DFT results

Formula	Space group	System	Theory	Result
InNbO3	#148	-	r2SCANh	calculated minimum vertical gap between the valence and conduction bands 2.11 eV; calculated E_gap with SO coupling 1.65 eV; crystallographic density Dx 4.78 g/cc; energy relative to competing phases 65 meV per atom
KPt2Be2	#139	spin-orbit: if heavy	Eliashberg theory (on r2SCAN's linear response, with PBEsol's spin-orbit correction)	superconducting Tc within the isotropic approximation to Eliashberg theory 0.0 K; superconducting transition temperature from anisotropic Eliashberg theory in r2SCAN, including any correction for spin-orbit coupling 0.0 K; λep 0.30; logarithmic moment ω_log of the Eliashberg spectral function at the r2SCAN level, after any spin-orbit correction 15.8 meV; linear specific heat coefficient γel (r2SCAN, incl. any SOC correction) 3.34 mJ/(mol K²); λ⟨ω²⟩ (r2SCAN, with any SOC correction) 275 meV²